Computed values

DFT-HSE06 gives khatyrkite (Al2Cu) (+2.4% biaxial strain in the (100) plane) a theoretical band gap of 0.0 eV. As measured, unstrained Al2Cu (Al2Cu type, I4/mcm) has a band gap of 0 eV (a metal, no gap).
DFT-r2SCAN predicts that Ba2Ni3P8Pd (#115) has a theoretical band gap of 0.0 eV.
HISS+SOC gives Ti6AlGa2N3 (C2/m) (on the lattice of Zr6AlGa2N3) a theoretical band gap of 0.0 eV.
DFT-PBEsol gives C2HfTa (#166) (-1% biaxial strain in the (10-10) plane) a theoretical band gap of 0.0 eV.
DFT-PBEsol gives δ-AuSn (P63/mmc) (+2% biaxial strain in the (0001) plane) a theoretical band gap of 0.0 eV. In the lab, unstrained AuSn (B8_1, P63/mmc) shows a band gap of 0 eV (a metal, no gap).
r2SCAN+D3(BJ) predicts that AgCuSSe2Si (#4) has a theoretical band gap of 1.2 eV.
LAK gives O12Ru7Si2 (#15) a theoretical band gap of 0.0 eV.
DFT-r2SCAN predicts that copper zinc silicon sulfide (#7) has a theoretical band gap of 2.2 eV. Measurements on Cu2ZnSiS4 (β) find an optical gap of 3.2 eV (powder, approximate, absorption edge of α/β mixture, diffuse reflectance).
DFT-HSE06 gives GaNiW6 (#200) (+3.6% biaxial strain in the (110) plane, other dimensions held) a theoretical band gap of 0.0 eV.
DFT-HSE06 gives Ge3Mg4Se5Te2 (#160) (-1% biaxial strain in the (0001) plane) a theoretical band gap of 0.9 eV.
OFR2 predicts that gallium vanadate (#12) (on the lattice of GaNbO4) has a theoretical band gap of 2.2 eV.
DFT-HSE06 predicts that BrCl5K2Te (#107) has a theoretical band gap of 3.1 eV.